At the rev-vdW-DF2 level, the reaction TaNBr* → TaN* + Br* on N-terminated ε-TaN(10-11) shows a dTS(Ta-Br), breaking bond of 3.33 Å, a TS imaginary mode frequency with a frozen slab (absolute value) of 61 cm^-1, a net adsorbate charge at the transition state from Bader analysis of -1.04 e and a ZPE difference between transition state and initial state of -0.01 eV.